First-principles data

We ran r2SCAN on the (10$\bar{1}$) facet of Mg$_{6}$TiO$_{8}$ in C2, #5 and found that its surface energy is 1.04 J/m².

When the (101) facet of barium nitridoborate in P2$_{1}$2$_{1}$2$_{1}$, #19 is calculated with r2SCAN, the surface energy is 0.68 J/m².

We ran r2SCAN on the (110) facet of polar orthorhombic zirconium dioxide and found that its surface energy is 1.63 J/m². Experiment gives ZrO2 (amorphous) a mean surface energy of 0.7 J/m² (surface enthalpy, derived from calorimetric data).

When the (105) facet of Zn$_{24}$Se$_{6}$S$_{17}$ in I$\bar{4}$m2, #119 is calculated with r2SCAN (remark: may be polar), the surface energy is 0.58 J/m².

When the (20$\bar{2}$3) facet of WAlC$_{2}$ in P6$_{3}$/mmc, #194 is calculated with r2SCAN, the surface energy is 1.76 J/m².

When the (10$\bar{1}$1) facet of Cu$_{3}$Ti$_{4}$Te$_{8}$ in P$\bar{3}$m1, #164 is calculated with r2SCAN, the surface energy is 0.31 J/m².

We ran r2SCAN on the (1-10) surface of KTlIn2Ta3WO12 in P-1 and found that its surface energy is 0.97 J/m².

We ran r2SCAN on the (102) facet of Al$_{3}$GeP$_{2}$ in I$\bar{4}$m2, #119 and found that its surface energy is 0.96 J/m².